First-principles data

compound; space group; case; method; Seebeck coefficient with 10¹⁹ electrons per cm³ at 300 K, with scattering in proportion to the density of states [μV/K]; Seebeck coefficient with 10¹⁹ holes per cm³ at 300 K, with scattering in proportion to the density of states [μV/K]
orthorhombic In₄Te₂S; P2₁2₁2; temperature: 300, doping: 19; scattering in proportion to the density of states in r2SCAN with spin-orbit coupling; -84; 226
ZnGa2SiN4; I-4; temperature: 300, bands: hse06, doping: 19; Boltzmann transport with scattering in proportion to the density of states (r2SCAN's bands fitted to HSE06's, with spin-orbit coupling); -109; 429